At the r2SCAN+D3(BJ) level, a 2D sheet of hexagonal Ga$_{2}$TeSe in P6$_{3}$mc (number of layers: 2) shows an average nearest-neighbor distance of 2.497 Å, a thickness excluding van der Waals radii of 13.13 Å and an average layer spacing d$_{avg}$ of 8.289 Å.
According to DFT (PBEsol), the (101) surface of Zr2Si in I4/mcm (10.3 Å film) has an average nearest-neighbor distance of 2.712 Å, a height difference between the highest and lowest nuclei in the film of 8.683 Å and a shortest interatomic distance of 2.597 Å.
At the DFT (PBE) level, the (010) surface of PdNiSi2 in P21/m (5.1 Å film) shows an average nearest-neighbor distance of 2.293 Å, a height difference between the highest and lowest nuclei in the film of 3.359 Å and a shortest interatomic distance of 2.231 Å.
At the DFT (PBE) level, a (0001) film of Cu (about 13 Å thick, with Rh for the outermost Cu) shows an average nearest-neighbor distance of 2.571 Å, a thickness excluding van der Waals radii of 10.67 Å and a shortest interatomic distance between a substituted site and the remainder of the film of 2.645 Å.
At the rev-vdW-DF2 level, a sheet of YbGePI in R3m (3 layers) shows an average nearest-neighbor distance of 2.770 Å, a thickness excluding van der Waals radii of 20.72 Å and an average layer spacing d$_{avg}$ of 7.890 Å.
According to DFT (PBE), monoclinic WNb (001) in P2$_{1}$/m (15.9 Å thick) has an average nearest-neighbor distance of 2.719 Å, a height difference between the highest and lowest nuclei in the film of 14.29 Å and a shortest interatomic distance of 2.603 Å.
At the DFT (PBE) level, monoclinic ReTaSi$_{4}$ (110) in C2/m (9.0 Å thick) shows an average nearest-neighbor distance of 2.543 Å, a height difference between the highest and lowest nuclei in the film of 7.770 Å and a shortest interatomic distance of 2.509 Å.
At the DFT (PBEsol) level, cubic indium (111) in Im$\bar{3}$m (4.3 Å thick) shows an average nearest-neighbor distance of 3.229 Å, a height difference between the highest and lowest nuclei in the film of 3.387 Å and a shortest interatomic distance of 3.181 Å.
According to DFT (PBEsol), monoclinic HfAg$_{2}$BaO$_{4}$ (010) in C2/m (5.1 Å thick) has an average nearest-neighbor distance of 2.064 Å, a height difference between the highest and lowest nuclei in the film of 4.076 Å and a shortest interatomic distance of 1.926 Å.
At the DFT (PBEsol) level, a 2D sheet of aluminum nitride shows an average nearest-neighbor distance of 1.798 Å, a thickness excluding van der Waals radii of 0.000 Å and an average distance from Al to its 3 nearest neighbors of 1.798 Å.
According to DFT (PBEsol), cubic InAgAu (110) in F$\bar{4}$3m (6.8 Å thick) has an average nearest-neighbor distance of 2.716 Å, a height difference between the highest and lowest nuclei in the film of 4.582 Å and a shortest interatomic distance of 2.701 Å.
According to DFT (PBEsol), cubic indium monotelluride (001) in Fm$\bar{3}$m (12.3 Å thick) has an average nearest-neighbor distance of 3.008 Å, a height difference between the highest and lowest nuclei in the film of 9.816 Å and a shortest interatomic distance of 2.973 Å.
At the DFT (PBE) level, a (001)-oriented film of yttrium antimonide (roughly 9 Å in thickness, outermost Y sites occupied by Lu) shows an average nearest-neighbor distance of 3.027 Å, a thickness excluding van der Waals radii of 6.377 Å and a shortest interatomic distance between a substituted site and the remainder of the film of 2.945 Å.
At the DFT (PBE) level, monoclinic Mn$_{5}$CaS$_{6}$ (100) in C2/m (5.5 Å thick) (remark: not the ground state) shows an average nearest-neighbor distance of 2.353 Å, a height difference between the highest and lowest nuclei in the film of 4.022 Å and a shortest interatomic distance of 2.282 Å.
At the DFT (PBE) level, the (11-20) surface of Ga2SbBi in R3m (8.9 Å film) shows an average nearest-neighbor distance of 2.710 Å, a height difference between the highest and lowest nuclei in the film of 7.531 Å and a shortest interatomic distance of 2.682 Å.
At the DFT (PBEsol) level, a (100)-oriented film of tin monophosphide (roughly 12 Å in thickness, outermost Sn sites occupied by Al) shows an average nearest-neighbor distance of 2.475 Å, a thickness excluding van der Waals radii of 9.795 Å and a shortest interatomic distance between a substituted site and the remainder of the film of 2.300 Å.
According to DFT (PBEsol), L10 PtNi (110) (5.7 Å thick) has an average nearest-neighbor distance of 2.562 Å, a height difference between the highest and lowest nuclei in the film of 3.723 Å and a shortest interatomic distance of 2.545 Å.
At the DFT (PBEsol) level, zinc-blende boron phosphide (110) in F$\bar{4}$3m (11.2 Å thick) shows an average nearest-neighbor distance of 1.930 Å, a height difference between the highest and lowest nuclei in the film of 9.878 Å and a shortest interatomic distance of 1.891 Å.
At the DFT (PBEsol) level, trigonal SnGe$_{4}$C (11$\bar{2}$0) in P3m1 (5.8 Å thick) shows an average nearest-neighbor distance of 2.240 Å, a height difference between the highest and lowest nuclei in the film of 5.021 Å and a shortest interatomic distance of 1.513 Å.
At the DFT (PBEsol) level, rock-salt nickel monoxide (110) (7.3 Å thick) (remark: doubtful) shows an average nearest-neighbor distance of 1.978 Å, a height difference between the highest and lowest nuclei in the film of 5.735 Å and a shortest interatomic distance of 1.907 Å.
According to PBE+D3(BJ), a sheet of MgPb3I8 in P2/m (1 layer) has an average nearest-neighbor distance of 3.108 Å, a thickness excluding van der Waals radii of 3.917 Å, an a-axis length of 4.407 Å and a cell length b of 15.59 Å.
At the DFT (PBEsol) level, the (110) surface of CoNi2Al3 in P4/mmm (4.0 Å film) shows an average nearest-neighbor distance of 2.461 Å, a height difference between the highest and lowest nuclei in the film of 2.187 Å and a shortest interatomic distance of 2.459 Å.
At the DFT (PBEsol) level, monoclinic MoW$_{4}$ (100) in C2/m (6.4 Å thick) shows an average nearest-neighbor distance of 2.607 Å, a height difference between the highest and lowest nuclei in the film of 4.851 Å and a shortest interatomic distance of 2.560 Å.
At the DFT (PBEsol) level, the (001) surface of ZnSnSb2 in P-4m2 (9.4 Å film) shows an average nearest-neighbor distance of 2.846 Å, a height difference between the highest and lowest nuclei in the film of 8.418 Å and a shortest interatomic distance of 2.813 Å.
According to DFT (PBEsol), the (11-20) surface of HgZn3S4 in P3m1 (5.8 Å film) has an average nearest-neighbor distance of 2.294 Å, a height difference between the highest and lowest nuclei in the film of 4.505 Å and a shortest interatomic distance of 2.235 Å.
According to DFT (PBEsol), the (110) surface of ZrTi2N3 in I4/mmm (4.4 Å film) has an average nearest-neighbor distance of 2.089 Å, a height difference between the highest and lowest nuclei in the film of 2.217 Å and a shortest interatomic distance of 2.052 Å.
At the PBE+D3(BJ) level, a sheet of BiSbSe2I2 in P21/m (2 layers) shows an average nearest-neighbor distance of 2.851 Å, a thickness excluding van der Waals radii of 11.48 Å and an average layer spacing d$_{avg}$ of 6.733 Å.
At the DFT (PBE) level, hexagonal Bi$_{2}$AuAgBa$_{2}$ (11$\bar{2}$0) in P$\bar{6}$m2 (5.0 Å thick) shows an average nearest-neighbor distance of 2.962 Å, a height difference between the highest and lowest nuclei in the film of 3.106 Å and a shortest interatomic distance of 2.811 Å.
According to PBE+D3(BJ), a 2D sheet of tetragonal CuSnO$_{2}$ in P4mm (number of layers: 2) has an average nearest-neighbor distance of 2.023 Å, a thickness excluding van der Waals radii of 5.943 Å and an average layer spacing d$_{avg}$ of 4.386 Å.
At the DFT (r2SCAN) level, orthorhombic PdTh (001) in Pnma (8.7 Å thick) shows an average nearest-neighbor distance of 2.886 Å, a height difference between the highest and lowest nuclei in the film of 7.275 Å and a shortest interatomic distance of 2.846 Å.
According to DFT (PBEsol), trigonal PtSeTe (11$\bar{2}$0) in P3m1 (9.8 Å thick) has an average nearest-neighbor distance of 2.497 Å, a height difference between the highest and lowest nuclei in the film of 7.502 Å and a shortest interatomic distance of 2.431 Å.
According to DFT (PBEsol), rutile-type iridium dioxide (001) (9.5 Å thick) has an average nearest-neighbor distance of 1.923 Å, a height difference between the highest and lowest nuclei in the film of 7.922 Å and a shortest interatomic distance of 1.887 Å.